Calculated properties

Formula & Space group & Case & Theory & Result \\
\hline
simple cubic germanium & Pm$\bar{3}$m, cubic & - & PW91 & DOS within ~0.4 eV of E$_F$ 0.492 states/eV per atom; frequency of the highest optical mode at Γ in the computed cell 159.0 cm^-1 \\
Zr$_2$CN & P$\bar{3}$m1, trigonal & - & r2SCAN+rVV10 & DOS within ~0.4 eV of E$_F$ 0.220 states/eV per atom \\
TiNb3O8 & Immm & -2% biaxial strain in the (001) plane & r2SCAN & DOS within ~0.4 eV of E$_F$ 0.289 states/eV per atom; elastic strain energy 18.31 meV/atom; direction-averaged in-plane stress σ$_{ip}$ (positive for tension) -13.11 GPa \\
SnSi5C4Ge2 & P3m1 & - & PBE+D3(BJ) & DOS within ~0.4 eV of E$_F$ 0.156 states/eV per atom \\
NbTaTiC$_3$ & Pm, monoclinic & - & WC & DOS within ~0.4 eV of E$_F$ 0.327 states/eV per atom \\
Mo$_2$Ti$_2$Ge$_3$Si$_5$ & Amm2, orthorhombic & - & LDA (VWN) & DOS within ~0.4 eV of E$_F$ 0.463 states/eV per atom \\
CrTa$_7$N$_8$ & P$\bar{3}$m1, trigonal & - & PBEsol & DOS within ~0.4 eV of E$_F$ 0.360 states/eV per atom \\
NbO2 & Pbca & -1% biaxial strain in the (001) plane & PBE & DOS within ~0.4 eV of E$_F$ 0.546 states/eV per atom; elastic strain energy 3.283 meV/atom; direction-averaged in-plane stress σ$_{ip}$ (positive for tension) -4.609 GPa \\